First-principles data

BaSrZn4 (Imm2) by r2SCAN → average Bader charge of Ba 1.08 e, average Bader charge of Sr 1.30 e, average Bader charge of Zn -0.60 e
NdNiIn4 (Cmcm) by r2SCAN → absorption cross section per unit volume of a small sphere in water from 400 to 700 nm 12 μm²/μm³, absorption cross section per unit volume of a small sphere in water from 700 to 1350 nm 4.4 μm²/μm³
Mg2RuAl (P4mm) by r2SCAN → DOS at E_F 0.32 per eV per atom
Na2CaI2Br2 (C2/m) by r2SCAN+rVV10 → VB1–VB2 splitting 0.08 eV
ZnVO(PO4) (C2/c) by r2SCAN+U → average Bader charge of Zn 1.37 e, average Bader charge of V 2.03 e, average Bader charge of P 3.87 e, average Bader charge of O -1.45 e
La2Mg6In3 (P-62m) by r2SCAN → La 5d electron count per atom (filled states) 2.3, lanthanum 5d band centre (filled states only, Fermi level at zero) -1.44 eV, La 4f electron count per atom (filled states) 0.1, lanthanum 4f band centre (filled states only, Fermi level at zero) -0.87 eV, In 5s electron count per atom (filled states) 1.5, indium 5s band centre (filled states only, Fermi level at zero) -5.58 eV
TlAcFe2O6 (Imm2) by r2SCAN+U → formation energy relative to the convex hull 45 meV per atom, crystallographic density D_x 8.70 g/cm³, formation enthalpy with spin-orbit coupling -2.011 eV atom⁻¹
BaBi2CoO2(PO4)2 (P2_1/c) by r2SCAN+U → volume 13.8 Å3/atom
Ca2La2MgTi3O12 (P1) by r2SCAN → incompressibility 159 GPa
Pt2VGa (P4/mmm) by r2SCAN → orbital-resolved DOS at E_F for Pt 5d (eV⁻¹ per Pt atom) 0.23, orbital-resolved DOS at E_F for V 3d (eV⁻¹ per V atom) 0.61, orbital-resolved DOS at E_F for Ga 4s (eV⁻¹ per Ga atom) 0.014, orbital-resolved DOS at E_F for Ga 4p (eV⁻¹ per Ga atom) 0.16
LaAg4Al8 (I4/mmm) by r2SCAN → hyperbolic bandwidth 0.00 eV, average imaginary part of the interband relative permittivity (800–2500 nm) 53
Na2W2O7 (Cmc21) by HSE06 → computed bandgap energy 3.59 eV